Calculations on Ra2AmOsO6 (Fm-3m) with r2SCAN yield a saturation magnetisation μ_0M_s of 0.22 T and a degree of spin polarisation at the Fermi energy of 100 %.
With r2SCAN+rVV10, we obtain for PtRh2Te6 (P-31m) a 5d orbital population per Pt atom (occupied states) of 8.9, a centroid of the occupied Pt 5d PDOS (EF = 0) of -3.88 eV, a 4d orbital population per Rh atom (occupied states) of 8.4, a centroid of the occupied Rh 4d PDOS (EF = 0) of -2.62 eV, a 5s orbital population per Te atom (occupied states) of 1.8 and a centroid of the occupied Te 5s PDOS (EF = 0) of -11.54 eV.
Calculations on monoclinic Zr4C2O (C2/m) with r2SCAN yield a formation energy from the elements of -1.43 eV per atom.
Calculations on hexagonal SbTeCl (P63mc) with r2SCAN+rVV10 yield a 5s orbital population per Sb atom (occupied states) of 2.0, a mean energy of the filled antimony 5s states measured from the valence band edge of -8.34 eV, a 5p orbital population per Sb atom (occupied states) of 2.5, a 5s orbital population per Te atom (occupied states) of 1.9, a mean energy of the filled tellurium 5s states measured from the valence band edge of -10.89 eV and a 5p orbital population per Te atom (occupied states) of 4.1.
Calculations on triclinic C11H8N4O7 (P-1) with HSE06 yield a calculated min. direct gap of 2.81 eV and a calculated band gap with SOC of 2.75 eV.
Calculations on monoclinic CaLaMgAl2Si3O13H (P21/m) with r2SCAN yield a ratio of bulk to shear moduli (K/G) of 1.68, a vl of 7.85 km s⁻¹, a speed of sound (transverse waves) of 4.53 km s⁻¹, a mean sound velocity vm of 5.03 km s⁻¹, a Debye temperature of 682 K and a minimum lattice thermal conductivity of 2.0 W/(m·K).
With r2SCAN, we obtain for hexagonal ScBeLa3S7 (P63) a mean Bader charge on lanthanum atoms of 1.95 e, a mean Bader charge on beryllium atoms of 1.68 e, a mean Bader charge on scandium atoms of 1.80 e and a mean Bader charge on sulfur atoms of -1.33 e.
With r2SCAN, we obtain for B2 PdLi a real part of the dielectric function at 633 nm of -5.5 and an imaginary part of the dielectric constant at a wavelength of 633 nm of 14.
Calculations on monoclinic Na3H2F (C2/c) with r2SCAN yield an electron effective mass m* of 0.62 m₀.
Calculations on monoclinic Cr5Ba5O14 (C2/m) with r2SCAN+U yield a shear modulus of 54.8 GPa, a Young's modulus (Y) of 141 GPa, a ν of 0.29, a theoretical density of 5.71 g/cm³, a bulk modulus of 109 GPa and an AU of 0.29.
With r2SCAN+U, we obtain for tetragonal TiOF (P41212) an electron effective mass m* of 2.80 m₀.
Calculations on tetragonal LaKTe4 (P4/nbm) with r2SCAN+rVV10 yield a distance to the convex hull of 7 meV/atom, an E_coh of 3.72 eV per atom, a theoretical density of 5.36 g/cm³ and a ΔHf (incl. SOC) of -1.182 eV per atom.